MoCu in P4/mmm, (110)-oriented surface, film 5.4 angstroms in thickness by optB86b-vdW -> work function 4.44 eV
Ga2BAs3 in I-4m2, (100)-oriented surface, film 9.4 angstroms in thickness by DFT (LDA) (remark: doubtful) -> work function 4.84 eV
ScAuIn in P63/mmc, (10-10)-oriented surface, film 8.3 angstroms in thickness by r²SCAN+D3(BJ)-ATM -> work function 3.19 eV
BaAg2GaGe, (100) film, about 9 Å thick (on the ordered crystal's own axes), with Au for the outermost Ag by DFT-r2SCAN -> work function 3.57 eV
Cu5In in Cmmm, (100) surface, 5.7 Å film by DFT-r2SCAN -> work function 4.40 eV
YPt2In in P21/m, (010)-oriented surface, film 10.9 angstroms in thickness by r²SCAN+SOC -> work function 4.18 eV
CaIr2GaSi, (100)-cut slab, thickness: approx. 8 Å, indexing: ordered cell, substitution: La for outermost Ca by DFT-PBEsol -> work function 4.04 eV
TiNiCu2, (010) film, about 8 Å thick (on the ordered crystal's own axes), with Pt for the outermost Cu by DFT-HSE06 (remark: doubtful: the cells may differ in a second way, such as a distortion that only some of them made, so their differences needn't come from the stated change) -> work function 4.69 eV
Ru2Co in P-3m1, (0001)-oriented surface, film 18.9 angstroms in thickness by DFT-PBEsol -> work function 5.33 eV
BaPd2Ga in R-3m, (11-20)-oriented surface, film 13.1 angstroms in thickness by SOGGA -> work function 3.13 eV
Co3Zn in P4/mmm, (110)-oriented surface, film 5.3 angstroms in thickness by DFT-HSE06 (remark: doubtful) -> work function 4.11 eV
Ti2SnN in P63/mmc, (11-20)-oriented surface, film 7.8 angstroms in thickness by DFT-r2SCAN -> work function 3.68 eV
Co2NiGa3 in P4/mmm, (110)-oriented surface, film 5.9 angstroms in thickness by r²SCAN+rVV10 -> work function 4.92 eV
La2Rh, (11-20)-cut slab, ≈8 Å thick, La → Y substitution at the outermost La sites by DFT-HSE06 -> work function 3.29 eV
MgGa in P-6m2, (11-20)-oriented surface, film 9.5 angstroms in thickness by DFT-HSE06 -> work function 3.34 eV
YNi4Sb2 in P42/mnm, (100) surface, 7.4 Å film by DFT-r2SCAN -> work function 4.56 eV
AgIn4 in I4/m, (100)-oriented surface, film 3.4 angstroms in thickness by DFT-HSE06 -> work function 4.00 eV
Nb6NiCu in I4/mmm, (100)-oriented surface, film 6.9 angstroms in thickness by DFT-r2SCAN -> work function 4.40 eV
NiV2Se6 in C2/m, 2D sheet, number of layers: 1 by vdW-DF-cx -> work function 5.23 eV
palladium(II) sulfide in P63/mmc, (11-20)-oriented surface, film 7.2 angstroms in thickness by DFT-r2SCAN -> work function 5.29 eV
Bi2Sb2Te3 in R-3m, (11-20) surface, 10.9 Å film by rSCAN -> work function 4.57 eV
BaMnIrAs2 in I-4m2, (100)-oriented surface, film 7.9 angstroms in thickness by DFT-r2SCAN (remark: not the ground state) -> work function 3.22 eV
CoTeBr in Pmmn, 2D sheet, number of layers: 1 by r²SCAN+rVV10 -> work function 5.99 eV
Zr2RuPd in P4/mmm, (110) surface, 6.8 Å film by v2-sregTM -> work function 4.06 eV
Zr3NO in R-3, (0001)-oriented surface, film 20.8 angstroms in thickness by HISS -> work function 4.19 eV
SrRhGa3 in I4mm, (100) surface, 10.8 Å film by r²SCAN+SOC -> work function 3.63 eV
YCoAl2, (001)-cut slab, ≈14 Å thick, Al → Ge substitution at the outermost Al sites by DFT (LDA) -> work function 4.30 eV
Mo2SeTe3 in Pm, 2D sheet, 3 layers thick by SG4 (remark: doubtful) -> work function 4.32 eV
VMo3 in Fm-3m, (110)-oriented surface, film 8.7 angstroms in thickness by r²SCAN+SOC -> work function 4.64 eV
ZrNiGe in Pnma, (010)-oriented surface, film 7.7 angstroms in thickness by DFT-PBEsol -> work function 4.32 eV
IrCo4Al5 in P4/mmm, (110)-oriented surface, film 4.1 angstroms in thickness by DFT-r2SCAN -> work function 4.87 eV
VRu2Zn in Fm-3m, (110) surface, 8.4 Å film by SOGGA -> work function 4.80 eV